[HSE] Cd2ScSbO6 (P21/c): calculated band gap = 3.70 eV
[r2SCAN+rVV10] Sn2OF5 (P-1), no spin: E_form = -2.54 eV atom⁻¹